First-principles data

Within r²SCAN, orthorhombic Rh₅PdAl₆ in Immm is found to have a CIE L* of 72, a color coordinate a* of 3, a yellowness (b*) of 6 and a metric chroma C*_ab of 6.
orthorhombic CaLaAgSi₃ in Fmmm was studied in r²SCAN, where its CIE L* equals 73, its color coordinate a* equals -4, its yellowness (b*) equals 3 and its metric chroma C*_ab equals 5.
Within r²SCAN, Ba2GeSi2 in C2/m is found to have a CIE L* of 69, a color coordinate a* of 4, a yellowness (b*) of -2 and a metric chroma C*_ab of 4.
monoclinic Sr₂AgZn in P2₁/m was studied in r²SCAN, where its CIE L* equals 85, its color coordinate a* equals 0.00, its yellowness (b*) equals 8 and its metric chroma C*_ab equals 8.
Within r²SCAN, monoclinic In₃GaSn in P2₁/m is found to have a CIE L* of 95, a color coordinate a* of 0.00, a yellowness (b*) of 0.00 and a metric chroma C*_ab of 0.00.
CuAuSn in I4/mmm was studied in r²SCAN, where its CIE L* equals 90, its color coordinate a* equals 0.00, its yellowness (b*) equals 6 and its metric chroma C*_ab equals 6.
tetragonal Sc₅NiCu₄ in P4/mmm was studied in r²SCAN, where its CIE L* equals 66, its color coordinate a* equals 6, its yellowness (b*) equals 6 and its metric chroma C*_ab equals 9.
Within r²SCAN, tetragonal Ni₂RhGe in P4/mmm is found to have a CIE L* of 84, a color coordinate a* of 0.00, a yellowness (b*) of -1 and a metric chroma C*_ab of 1.
Within r²SCAN, tetragonal Pd₆SnBi₂ in I4mm is found to have a CIE L* of 85, a color coordinate a* of 0.00, a yellowness (b*) of 4 and a metric chroma C*_ab of 4.
Within r²SCAN, trigonal Mg₆Ga₁₀Al in P3̄1m is found to have a CIE L* of 94, a color coordinate a* of 0.00, a yellowness (b*) of 0.00 and a metric chroma C*_ab of 1.
Within r²SCAN, tetragonal LaMg₆Ga₂ in P4/mmm is found to have a CIE L* of 88, a color coordinate a* of 0.00, a yellowness (b*) of -2 and a metric chroma C*_ab of 2.
Ba3Rh4In2 in C2/m was studied in r²SCAN, where its CIE L* equals 76, its color coordinate a* equals 1, its yellowness (b*) equals -3 and its metric chroma C*_ab equals 3.